Simulation summary

According to DFT (r2SCAN), La2GeAs [I41/amd, tetragonal] has a magnetic moment of 0.00 μB/atom.
According to DFT (r2SCAN), Mn3Ta6O11 [P-3m1, trigonal] has a magnetic moment of 0.00 μB/atom.
According to hybrid DFT (HSE06), Nb(BO3)(TeO3) [P21, monoclinic] has a magnetic moment of 0.00 μB/atom.
At the r2SCAN+rVV10 level, Li3BN2 [C2/m] shows a magnetic moment of 0.00 μB/atom.
At the r2SCAN+rVV10 level, IrSBr [P-3, trigonal] shows a magnetic moment of 0.00 μB/atom.
At the DFT (r2SCAN) level, Zr5GaSb3 [P63/mcm] shows a magnetic moment of 0.00 μB/atom.
According to DFT (r2SCAN), barium hexafluoridorhodate(IV) [R-3m, rhombohedral] has a magnetic moment of 0.12 μB/atom.
At the r2SCAN+rVV10 level, CsPt2IrSe6 [P-31m, trigonal] shows a magnetic moment of 0.00 μB/atom.
At the DFT (r2SCAN) level, Zr2TcFe3 [P63/mmc, hexagonal] shows a magnetic moment of 0.00 μB/atom.
According to hybrid DFT (HSE06), AgAlS2 [Pmn21] has a magnetic moment of 0.00 μB/atom.
At the r2SCAN+U level, BeCr2O7 [I-4, tetragonal] shows a magnetic moment of 0.00 μB/atom.
According to r2SCAN+U, Fe2MoO6 [C2] has a magnetic moment of 0.00 μB/atom.
At the r2SCAN+U level, CuNiO(SO4) [P-1, triclinic] shows a magnetic moment of 0.12 μB/atom.
At the r2SCAN+rVV10 level, monoclinic copper germanium sulphide shows a magnetic moment of 0.00 μB/atom.
According to HSEsol, PdPtS2 [P42/m] has a magnetic moment of 0.00 μB/atom.
At the DFT (PBE) level, K2Cr2S5 [Fdd2, orthorhombic] shows a magnetic moment of 0.00 μB/atom.